Computed values

- reaction HfCpNCl* → HfNCl* + (Cp)* on Hf/N-terminated HfN(100): rev-vdW-DF2 (remark: the saddle has no imaginary mode on a rigid slab; close to its periodic image, so may depend on the cell's size; the barrier may be too low, as DFT didn't follow the whole path; DFT didn't follow the whole path) r(Hf···C) of the scissile bond in the transition structure 3.03 Å, net Bader charge of the adsorbate at the transition state -1.29 e, ΔE_ZPE‡ for the forward reaction -0.05 eV
- the reaction Hf(N(CH3)2)2(Cp)* → Hf(N(CH3)2)2* + (Cp)* on Si-terminated HfSi(210) (axes b < c < a): rev-vdW-DF2 (remark: DFT didn't follow the whole path) r(Hf···C) of the scissile bond in the transition structure 3.34 Å, magnitude of the imaginary frequency at the transition state in the rigid-slab approximation 67 1/cm, net Bader charge of the adsorbate at the transition state -0.33 e, ΔE_ZPE‡ for the forward reaction -0.11 eV